Calculations on FeCoSi in Pnma with r2SCAN meta-GGA yield a net magnetic moment μ of 1.14 μB/atom.

With r2SCAN+rVV10, we obtain for layered hexagonal MgMoN$_2$ a shear elastic modulus of 206 GPa and an E of 493 GPa.

Calculations on Cu$_2$CdO$_4$ in I4$_1$/a with r2SCAN meta-GGA yield a shear elastic modulus of 56 GPa and an E of 150 GPa.

Calculations on Mo$_2$TeS$_3$ in P3m1 with vdW-DF-cx yield a ρ$_{calc}$ of 6.01 g cm⁻³ and a formation energy with respect to competing phases of 51 meV per atom.

Calculations on CdSn$_3$Ta$_2$O$_9$ in Cm with HSE06, on the structure from r2SCAN yield an ε$_∞$ (HSE06) of 4.75.

Calculations on WSi in P4/nmm with r2SCAN meta-GGA yield a signed spin polarisation of the current (majority +, minority −) of 0.00 %, an ω$_p$,min over all directions of 3.39 eV, a highest Drude plasma frequency along any direction of 3.44 eV, a ρ$_{0λ}$ of 25.9 10⁻¹⁶ Ω m², a best-axis resistivity scaling figure of merit ρ$_0$ × λ of 25.3 10⁻¹⁶ Ω m² and a ρ × λ (worst-case axis) of 26.2 10⁻¹⁶ Ω m².

Calculations on CoNi$_8$ in I4/mmm with r2SCAN meta-GGA yield a net magnetic moment μ of 0.87 μB/atom.

Calculations on AgZn$_2$F$_5$ in C2/m with HSE06 hybrid DFT yield a computed minimum direct band gap of 3.36 eV.

Calculations on Cu$_{11}$Mn$_{13}$O$_{32}$ in R3 (temperature: 300, grain: 50, mass of: Cu, mass: 300.0) with Boltzmann equation in r2SCAN+U, with Cu's mass set to 300 (remark: without scattering by spins) yield a lattice thermal conductivity along the b axis at room temperature (BTE, r2SCAN+U) with the atomic mass of one element modified of 1.69 W m-1 K-1, a κ$_{ph}$ ∥ c (300 K, phonon BTE, r2SCAN+U, mass of one atomic species changed) of 1.87 W m-1 K-1 and a mean LTC at room temperature and 50 nm grain size from BTE calculations in r2SCAN with a Hubbard U correction after changing one element's atomic mass of 1.13 W m-1 K-1.

Calculations on Hg2Cd2ZnTe5 in C2 with r2SCAN+rVV10 yield a ρ$_{calc}$ of 6.65 g cm⁻³, a formation energy with respect to competing phases of 5 meV per atom and a cohesive energy of 2.21 eV/atom.

Calculations on ScZn$_2$Ge in P4/mmm with r2SCAN meta-GGA yield a net magnetic moment μ of 0.00 μB/atom.

With r2SCAN+rVV10, we obtain for the (103) surface of SrSc2O2 in I4/mmm an E$_{vac}$ − E$_F$ of 2.95 eV.

With HSE06 hybrid DFT, we obtain for Gd$_4$O$_4$Se$_3$ in Amm2 a phonon mean-free-path at a normalised accumulated thermal conductivity of 0.5 at room temperature (Peierls–Boltzmann equation, HSE06) of 16.1 nm and a τ$_{4ph}$⁻¹/τ$_{tot}$⁻¹ for heat-carrying phonons at room temperature (HSE06, Boltzmann equation) of 5.0 %.

With r2SCANh, we obtain for LaLuO$_3$ in Pnma an electronic dielectric constant of 4.14, a lowest Γ-point optical vibrational wavenumber of 76 cm⁻¹ and a highest Γ-point phonon frequency including LO–TO splitting of 640 cm⁻¹.

With r2SCAN meta-GGA, we obtain for Ta$_3$NbC in C2/m a V/N of 15.6 Å³ per atom.

Calculations on PdV$_2$O$_6$ in P-1 with r2SCAN+U yield a V/N of 13.8 Å³ per atom.

Calculations on Ca$_2$Ga$_2$O$_5$ in Pbca (temperature: 300) with Boltzmann equation in PBEsol yield an average phonon thermal conductivity at room temperature from Boltzmann transport with the PBEsol functional of 2.18 W m-1 K-1, an average fractional linewidth Γ/ω at room temperature from the phonon BTE with PBEsol force constants of 3.65 % and a κ$_C$/(κ$_P$ + κ$_C$) at room temperature (PBEsol phonon BTE) of 36.88 %.

Calculations on 3R delafossite YCuO$_2$ with r2SCAN meta-GGA yield a formation energy of -2.60 eV/atom.

Calculations on Al$_2$Si$_2$O$_5$(OH)$_4$ in P1 with r2SCAN+D4 yield a shear elastic modulus of 29 GPa and an E of 77 GPa. When Al2Si2O5(OH)4 (P1) is measured, the shear modulus is 19.7 GPa (kaolinite) and the Young's modulus is 51.97 GPa (kaolinite).

Calculations on Cu$_2$MgSnTe$_4$ in I-42m with HSE06 hybrid DFT yield a computed E$_g$ of 0.99 eV.

With r2SCAN, with independent particles, we obtain for Ba3Ir2O9 in R-3m (gap: own, wavelength: 248, period: 100, width: 30, height: 150) a film n at 248 nm of 2.32 and a film extinction coefficient at 248 nm of 0.90.

With r2SCANh, of the electrons alone, at long wavelengths, we obtain for ZnIn$_2$SnO$_6$ in Ibca a refractive index (RI) of 1.996 and a birefringence of 0.013.

With r2SCAN meta-GGA, we obtain for the (214) surface of V4O7 in P-1 an E$_{vac}$ − E$_F$ of 5.00 eV.

Calculations on Pd$_2$B in Pnnm with phonons alone in r2SCAN, at 300 K yield a r2SCAN electron mean free path at room temperature, including any spin-orbit correction of 11.7 nm and an electron-phonon resistivity ρ$_e$-ph at room temperature of 11.20 μΩ-cm.